Computed values

crystal  symmetry  case  functional  EPC constant λ
Ti$_2$ZnN MAX phase  -  spin-orbit: if heavy  linear response in r2SCAN  0.46
Sm$_4$IrTl  F$\bar{4}$3m  -  linear response in r2SCAN  0.55
Nb$_2$NiSi$_2$  Immm  -  linear response in r2SCAN  0.17
Ca$_2$InN  Cmcm  -  linear response in PBEsol  0.66
ScPt$_2$Si  Cmcm  -  linear response in r2SCAN  0.35
Pr$_2$NI  P6$_3$/mmc  -  linear response in r2SCAN  0.28
TiGeSi  C2/c  -  linear response in r2SCAN  0.32
Mg2In7  C2/m  spin-orbit: if heavy  linear response in r2SCAN  0.776